Calculated properties

Task: estimate the r2SCAN meta-GGA result for TlBiTe2 [R-3m].
Answer: shear modulus G 19 GPa and modulus of elasticity in tension 47 GPa

Task: estimate the r2SCAN meta-GGA result for monoclinic Li4CoFeS4 [Pm].
Answer: shear modulus G 16 GPa and modulus of elasticity in tension 41 GPa

Task: estimate the r2SCAN meta-GGA result for tetragonal Mn2FeRu [P4/mmm].
Answer: shear modulus G 66 GPa and modulus of elasticity in tension 172 GPa

Task: estimate the r2SCAN meta-GGA result for monoclinic MgBe8P6 [P2/c].
Answer: shear modulus G 69 GPa and modulus of elasticity in tension 164 GPa

Q: What does r2SCAN meta-GGA give for tetragonal NiRh2Pd2CdZn4 [P4/mmm]?
A: The shear modulus G is 65 GPa and the modulus of elasticity in tension is 172 GPa.

Q: What does r2SCAN meta-GGA give for orthorhombic BaPbZr2O6 [Imm2]?
A: The shear modulus G is 74 GPa and the modulus of elasticity in tension is 188 GPa.

Task: estimate the r2SCAN+U result for rhombohedral Ni2Sn3O8 [R-3m].
Answer: shear modulus G 58 GPa and modulus of elasticity in tension 147 GPa

Q: What does r2SCAN meta-GGA give for cubic Cu6FeO8 [Fm-3m]?
A: The shear modulus G is 37 GPa and the modulus of elasticity in tension is 102 GPa.

Q: What does r2SCAN+rVV10 give for trigonal NaSr2CdSnBi [P3m1]?
A: The shear modulus G is 25 GPa and the modulus of elasticity in tension is 59 GPa.

Q: What does r2SCAN+U+rVV10 give for triclinic Pb9Ti5O28 [P-1]?
A: The shear modulus G is 63 GPa and the modulus of elasticity in tension is 168 GPa.

Q: What does r2SCAN meta-GGA give for NaRuO3 [R-3c]?
A: The shear modulus G is 81 GPa and the modulus of elasticity in tension is 211 GPa.

Q: What does r2SCAN+rVV10 give for triclinic Al2Zr3P8O24F10 [P-1]?
A: The shear modulus G is 22 GPa and the modulus of elasticity in tension is 50 GPa.